First-principles data

Task: estimate the r2SCAN result for an O vacancy near the interface of Al2O3 on cation-terminated In0.5Ga0.5As(001) (3.3 Å into the amorphous Al2O3 from interface 2, the lower cation-terminated (001) face of In0.5Ga0.5As against Al2O3, at a site bonded to 3 Al, Fermi level at the VBM of In0.5Ga0.5As, against O2 molecules) (remark: one site in one model; a nearby site is lower; a lower state of another sort isn't counted; a lower structure may be missing; not checked against measurements).
Answer: ΔHf (q = +2) 5.09 eV